First-principles data

Na3CeZr2Te6 [C2/m] / r2SCAN+rVV10 / volume per atom: 30 Å3/atom
KCuMnCl6 [C2] / HSE06 / max abs(m) in Mn atomic spheres: 3.72 μB / max abs(m) in Cu atomic spheres: 0.67 μB / max abs(m) in Cl atomic spheres: 0.11 μB